Calculated properties

Task: estimate the DFT-r2SCAN result for YLuSi2O7 in C2.
Answer: hole mass (harmonic mean over directions) 2.548 m_e

Task: estimate the DFT-PBEsol result for GeSi4C5 in I-4m2, no. 119 (+2.4% strain along the [110] axis, no transverse cell relaxation) (remark: doubtful).
Answer: hole mass (harmonic mean over directions) 0.454 m_e and energy relative to the unstrained cell 7.169 meV/atom

Q: What does DFT-PBEsol give for cesium sodium lanthanum chloride in P4/mmm, no. 123 (remark: doubtful)?
A: The hole mass (harmonic mean over directions) is 4.733 m_e.

Task: estimate the DFT-PBEsol result for W3MoO12 in I4mm (at 6 GPa) (remark: doubtful).
Answer: hole mass (harmonic mean over directions) 1.604 m_e

Task: estimate the DFT-PBEsol result for SnSi5C6 in P31m, no. 157.
Answer: hole mass (harmonic mean over directions) 0.693 m_e

Q: What does PBE+D3(BJ) give for CaMgCd2Cl8 in P2/m, no. 10 (remark: doubtful)?
A: The hole mass (harmonic mean over directions) is 1.614 m_e.

Task: estimate the DFT-PBE result for TaNbO5 in P21/m, no. 11 (remark: doubtful).
Answer: hole mass (harmonic mean over directions) 2.405 m_e

Q: What does LDA+SOC give for ScInN2 in P3m1, no. 156 (remark: doubtful)?
A: The hole mass (harmonic mean over directions) is 0.649 m_e.